{"compound": "La2Ni2In", "space_group": "Pbam", "method": "r2SCAN", "net spin moment [μ_B/atom]": 0.0}
{"compound": "La4PdSi3", "space_group": "Pmm2", "method": "r2SCAN", "remark": "the magnetic order is undecided", "net spin moment [μ_B/atom]": 0.0}
{"compound": "Nb4Ru", "space_group": "R-3m", "method": "r2SCAN", "net spin moment [μ_B/atom]": 0.0}
{"compound": "LaRh3Zn2", "space_group": "P6/mmm", "method": "r2SCAN", "net spin moment [μ_B/atom]": 0.0}